reaction Rh(CH2CHCHCH2)(Cp)* → Rh(Cp)* + CH2CHCHCH2* on Rh(111) precovered with 12.7 H per nm², supercell area of 1.57 nm² | optB88-vdW//rev-vdW-DF2 (remark: the same calculation in rev-vdW-DF2 missed its lab check on clean surfaces' barriers; no saddle was found on the path; the clean surface's value is doubtful) | E<sub>max</sub>(covered) − E<sub>max</sub>(clean) along the proposed path, each referenced to the gas: 1.79 eV
the reaction RuCl4* → RuCl3* + Cl* on Ru/Si-terminated CsCl-type RuSi(110) precovered with 14.4 Si per nm², 0.97 nm² cell | r2SCAN+rVV10//rev-vdW-DF2 (remark: the same calculation in rev-vdW-DF2 missed its lab check on clean surfaces' barriers; no saddle was found on the path; may be bound too weakly, as this method favours another spin; further bonds break past the saddle; it binds differently on the clean surface) | E<sub>max</sub>(covered) − E<sub>max</sub>(clean) along the proposed path, each referenced to the gas: 2.97 eV